1. cubic TaMoNiAl (F-43m), (110) surface plane, thickness t = 10.8 Å: LDA (remark: doubtful: it includes the strain energy of another functional's geometry) E_surf 2.41 J/m2
2. hexagonal Hf3Zr3GaSb2 (P-62m): r²SCAN elastic stiffness c33 162.4 GPa, elastic stiffness c44 76.37 GPa, Hill-averaged Poisson ratio 0.272, speed of sound (longitudinal, polycrystalline) 4.689 km s⁻¹, transverse acoustic velocity v_T in polycrystalline form 2.625 km s⁻¹, θ_D^el 312.8 K